First-principles data

Crystal	Space group	Functional	Spectral reflectance R(λ) at 450 nm [%]	Spectral reflectance R(λ) at 550 nm [%]	Spectral reflectance R(λ) at 633 nm [%]	Spectral reflectance R(λ) at 650 nm [%]
BiC2SSc4	P-6m2	r²SCAN	41	43	43	42